Simulation summary

formula	symmetry	theory	volume [Å³/atom]
Ba2In3Pt	Cm	r2SCAN	30.7
Ag7Pd	Fm-3m	r2SCAN	16.9
GaLuPd	Pnma	r2SCAN	18.6
CuPtTe4	P2/m	r2SCAN+rVV10	24.3
IrBi3	Im-3	r2SCAN	28.8
Cu4HfSe4	P-43m	r2SCAN	20.6
Ge2NiO6Zn	R3	r2SCAN+U	9.8
Al2CTi6	Fm-3m	r2SCAN	15.5
CTa2Zr	Cmmm	r2SCAN	16.3
FeS6Ta3	P6322	r2SCAN	17.8
Ba3Mo2O7	I4/mmm	r2SCANh	14.8
Be2CdMgSe4	I-42m	r2SCAN+rVV10	21.7